Calculated properties

| Formula | Space group | Case | Theory | Remark | Result |
|---|---|---|---|---|---|
| OH/H-terminated Si(100)-(2×1) (one of each per dimer, all OH on the same side of the dimer row) | - | Br atom (bonded to Ti; one of 4 alike) of intact adsorbed TiBr4, adsorption density 0.85 nm⁻² | r2SCAN on r2SCAN+rVV10 geometries | the surface is metastable, as it has a lower form | Bader charge of Br (ground state) -0.50 e; range of the initial-state Br 3d5/2 shifts over the like atoms (highest less lowest) 0.38 eV |
| (001)-oriented polar orthorhombic Hf0.5Zr0.5O2 (space group Pca2_1) between short-circuited (111)-oriented nickel electrodes | - | 8-cation-plane ordered-alloy film, fcc Ni electrodes strained to the film's in-plane lattice, abrupt monodomain model, P referenced to cubic fluorite, interface at the head of P | r2SCAN+rVV10 | not checked against measurements | distance from the film's outermost cations to the electrode's first plane 2.34 Å; buckling of the electrode's first plane 0.42 Å; Bader charge of the nearer half of the electrode -1.42 e/nm²; mean magnetic moment in the electrode's first plane 0.63 μB; mean Bader charge of the film's outermost O -1.26 e; greatest height of the film's O beyond its outermost cations 0.58 Å |
| clean Si0.5Ge0.5(100) p(2×2) with asymmetric dimers | - | etch step (*Ge)2(*SiCl)GeCl → (*Ge)2GeCl2 + *Si (Cl moving from its neighbour; once the site has reacted with 1 Cl2), 1.22 nm² surface cell | rev-vdW-DF2//r2SCAN+rVV10 | r2SCAN+rVV10 missed its lab check on barriers; one random arrangement of the alloy | activation barrier 1.76 eV |
| zinc-blende GaP | F-43m | Rh on Ga's site, net spin 2 μB at charge 0 and 3 μB at charge -1, in a metastable form at charge 0 | DFT (r2SCAN) | such energies were too low in their lab check | vertical emission energy if radiative (electron capture at charge 0) 0.92 eV; vertical photoionization energy (electron release from charge -1) 1.21 eV; vertical emission energy if radiative (hole capture at charge -1) 0.63 eV; vertical photoionization energy (hole release from charge 0) 0.93 eV |
| antipolar Pbca phase of Hf0.5Zr0.5O2 with Cr substituted on 12.5% of the cation sites and 3.12% of the O sites vacant for charge compensation | - | zero stress, one Hf14Zr14Cr4O62 special quasirandom structure (SQS) | r2SCAN+rVV10 | not checked against measurements | shortest edge of the pseudocubic cell 5.008 Å; middle edge of the pseudocubic cell 5.030 Å; longest edge of the pseudocubic cell 5.191 Å |
| 4H-silicon carbide | - | As dopant on a Si site neighboring a vanadium dopant on a Si site, 4H polytype, charge 0, spin 1, on the hexagonal site of Si and the quasi-cubic site of Si, about Cs symmetry, nucleus: Si with 4 C at 1.83 to 1.91 Å, 3.1 Å from the atom with the most spin, mean of 2 alike | hybrid DFT (HSE06) | the isotropic part lacks core polarization | principal ²⁹Si hyperfine value (smallest in size) -12.7 MHz; principal ²⁹Si hyperfine value (middle in size) -12.8 MHz; principal ²⁹Si hyperfine value (largest in size) -15.5 MHz |
| hafnium silicate | #141 | Si_Hf-H_i complex, charge +1, atom: O with 1 H at 1.00 Å, 1 Si at 1.66 Å and 1 Hf at 2.38 Å, 1.0 Å from the defect | PBEsol ΔSCF on r2SCAN geometries | such values missed their lab check | core-level O 1s binding-energy shift (relative to the perfect crystal) 1.61 eV |
| reaction ScI3* + SiH3* → ScI2* + SiH3I* on Sc/Si-terminated ScSi(010) (axes c < a < b) | - | - | harmonic transition-state theory on optB88-vdW//rev-vdW-DF2 | the same calculation in rev-vdW-DF2 missed its lab check on barriers; the barrier may be too low, as DFT didn't follow the whole path; the path's real top is probably higher; only an estimate, as no saddle converged | log10 of the forward rate constant in s⁻¹ (200 °C, per site at unit coverages) -4.6; log10 of the forward rate constant in s⁻¹ (300 °C, per site at unit coverages) -1.5; log10 of the forward rate constant in s⁻¹ (400 °C, per site at unit coverages) 0.8 |